First-principles data

DFT (r2SCAN) gives Zr₂TaC₂ in C2/c, #15 a pressure shift rate of the highest-frequency vibrational mode of 4.2 cm-1/GPa, a mode Grüneisen parameter γ of the highest optical phonon of 1.20, a smallest Gruneisen parameter of phonon modes at 50 cm-1 and above of 0.4 and a K_0 of 188 GPa.
DFT (r2SCAN) gives Al₇BN₈ in Cm, #8 a pressure shift rate of the highest-frequency vibrational mode of 3.8 cm-1/GPa, a mode Grüneisen parameter γ of the highest optical phonon of 1.03, a smallest Gruneisen parameter of phonon modes at 50 cm-1 and above of -0.25 and a K_0 of 221 GPa.
DFT (r2SCAN) gives Pr₂Ti₂O₅S₂ in I4/mmm, #139 a pressure shift rate of the highest-frequency vibrational mode of 7.8 cm-1/GPa, a mode Grüneisen parameter γ of the highest optical phonon of 1.14, a smallest Gruneisen parameter of phonon modes at 50 cm-1 and above of -0.18 and a K_0 of 130 GPa.
r²SCAN+rVV10 gives Ba₅Bi₃F in I4/mcm, #140 a pressure shift rate of the highest-frequency vibrational mode of 11.4 cm-1/GPa, a mode Grüneisen parameter γ of the highest optical phonon of 1.35, a smallest Gruneisen parameter of phonon modes at 50 cm-1 and above of 0.2 and a K_0 of 28 GPa.